Computed values

At the r2SCAN on HSE06 geometries level, a defect pair of a Sn atom occupying a Ga lattice site and a Mg atom occupying a Ga lattice site in beta-Ga2O3 (C2/m, No. 12) (charge +1, spin 1/2, on the Ga site with 6 O at a mean 2.00 Å and the Ga site with 6 O at a mean 2.00 Å, about C1 symmetry, nucleus: O with 3 Ga at 1.85 to 1.93 Å, 2.76 Å from the atom with the most spin) (remark: in a test radical the isotropic part was over 25% off the all-electron value) shows an isotropic part of the ¹⁷O hyperfine tensor of -6.62 MHz and a ¹⁷O anisotropic hfi parameter (A∥ − a)/2 of -8.42 MHz. According to rev-vdW-DF2//r2SCAN+rVV10, SF6 on a free-standing WS2 monolayer (intact molecule, surface coverage 0.72 nm^-2) (remark: not checked against measurements) has an adsorption energy (negative if bound) of -0.18 eV. At the HSE06 level, diffusion of the O self-interstitial along the (10-14) twin boundary in corundum Al2O3 (charge 0) (remark: the same calculation in r2SCAN missed its lab check) shows a defect segregation energy with respect to bulk Al2O3 (negative = bound) of -2.12 eV. At the rev-vdW-DF2 level, the band of the skeletal bend at C bonded to O and W (mixed with the skeletal bend at W bonded to five C and four Ru; the higher in wavenumber of 2 such; 5 modes per cell) at the reacting site before the step W(CO)5* → W(CO)4* + CO* (earlier: W(CO)6 dissociates at its bond to CO) on clean Ru(0001) (1.0 nm² supercell) (remark: such values missed their lab check in r2SCAN+rVV10) shows a harmonic freq. (intensity-weighted avg.) of 490 1/cm. According to HSE06 on r2SCAN+rVV10 geometries, polar orthorhombic (Pca21) ZrO2 (film orientation (011), biaxial strain +2%, switching mode uniform, path with polar and spacer layers exchanged) has a calculated band gap (at the transition state) of 5.83 eV. At the r2SCAN level, a Ti atom occupying a Hf lattice site in HfB2 (P6/mmm, No. 191) (remark: not checked against measurements; may not be converged with the cell's size) shows a heat of solution of titanium (references: bulk Ti and bulk Hf) of 0.11 eV. At the harmonic transition-state theory on RPBE//rev-vdW-DF2 level, the reaction Al(C2H5)(EtCp)* → Al(EtCp)* + C2H5* on Al-terminated NiAl(100) (remark: an adsorbate's ring lies on the surface, and has nearly left its metal; the saddle is mainly another motion than the bond's breaking) shows a 200 °C forward rate constant, log10(k/s⁻¹) of 3.2, a 300 °C forward rate constant, log10(k/s⁻¹) of 4.7, a 400 °C forward rate constant, log10(k/s⁻¹) of 5.8 and a log10 of the reverse reaction rate per site in s⁻¹ at unit coverages and 300 °C of 2.8. At the r2SCAN-D4/SMD//B3LYP-D4 level, hydrolysis of the Si-O bond of a SiH(CH3)2-OSiH3 model cluster (silylated oxide or low-k film) under acidic attack by H3O⁺ in aqueous solution (3 additional explicit water molecules, 1 M etchant, associative mechanism) (remark: this method missed its lab check; probably too high, as the hydronium must stay beside the bond) shows a Gibbs energy change ΔG for forming the prereaction complex from the separated reactants at 25 °C of 38.1 kJ mol⁻¹, a G_rel of the intermediate (adduct, 25 °C, separated reactants as reference) of 89.0 kJ mol⁻¹ and a G(product complex) − G(separated reactants) at 25 °C of 47.8 kJ mol⁻¹. According to B3LYP-D4/C-PCM, the aqueous oxidation of the Si-Ge bond of SiH(GeH3)2-GeH3 (a cluster model of SiGe) by H2O2 with HCl (3 further explicit waters, etchant at 1 mol/L, its parts already together, one-step oxidation) (remark: this method missed its lab check; ωB97M-V's barriers for Ge and SiGe are far above those from measured etch rates) has a Gibbs free energy rise ΔG (25 °C, between the two barrier-defining points of ωB97M-V) of 130.8 kJ mol⁻¹. According to binary-encounter-Bethe (BEB) theory on G0W0 levels//ωB97X-D3(BJ), gaseous Y(SMe)3 (name: tris(methanethiolato)yttrium) (remark: not checked against measurements) has a total EI cross section (10 eV) of 0.847 Å², a total EI cross section (12 eV) of 3.28 Å², a total EI cross section (15 eV) of 7.09 Å², a total EI cross section (20 eV) of 13.4 Å², a total EI cross section (30 eV) of 21.4 Å² and a total EI cross section (50 eV) of 26.7 Å². At the r2SCAN ΔSCF on HSE06 geometries level, a C atom (bonded to 3 C at 1.56 to 1.57 Å; 0.5 Å from the defect's centre; 6.5 Å into the 4H-SiC from the interface) at a Si vacancy (charge +1; spin moment 1 μB; 6.8 Å into the 4H-SiC from the interface) in a stack of SiO2 on a 4H-SiC(11-20) substrate (remark: atoms' shifts narrowly missed their lab check; one small model of the interface; the mean of any spin-split line; atoms move off their sites) shows a C 1s core-level shift relative to the same atom in the defect-free structure of 2.57 eV. At the r2SCAN level, the recoil ejection of Cl from the surface of aminated monoclinic HfO2(001), with 3.8 bridging NH2 and 3.8 bridging OH per nm², then modified (added HCl: 0.9 per nm²) (kick along the outward normal to the Cl atom, which has 1 Cl-Hf bond to the surface and lies 0.25 Å below the highest atom, 1.06 nm² cell at 0 K) (remark: not checked against measurements) shows an energy required to fully detach neutral Cl without re-optimisation of any atomic positions of 5.56 eV.